[r2SCAN+D3(BJ)] ZrS3 [P21/m], Te substituting for Zr, 1 in 8: cell length a = 5.159 Å, length of lattice vector b = 3.680 Å, lattice parameter c = 9.026 Å, ⟨dNN⟩ (dopant site, 8-fold coordination) = 2.781 Å, change in average atomic volume = 2.202 %
[PBEsol] Ru4Co4Si3Ge [Pm]: magnetization M = 0.0 μ_B/atom
[PBEsol] InAl4PAs4 [Imm2], Ga-on-Al substitution (Ga(Al)) (site 2 of 4), sublattice concentration 1/20: substitution energy E_sub = 0.3 eV
[PBEsol] ZnGePAs [I2_12_12_1], Si-on-Ge substitution (Si(Ge)), sublattice concentration 1/8: calculated maximum gap around the Fermi energy = 0.825 eV, calculated energy gap between occupied and unoccupied states = 0.825 eV
[r2SCAN] Pt5Cu7 [C2/m], neutral O at an interstitial site (O(i)), Pt-rich case, periodic cell with 36 atoms: energy of formation = 0.7 eV
[SOGGA11] clinopyroxene MgGeO3, Mo-on-Ge substitution (Mo(Ge)), sublattice concentration 1/8: total magnetic moment per cell = 2 μB, maximum local spin moment = 1.521 μB
[PBEsol] SrCaRhAgN [Pmmm]: calculated energy band gap = 0.0 eV
[PBEsol] V4Ga3Si5 [P1]: E_form = -0.2 eV atom⁻¹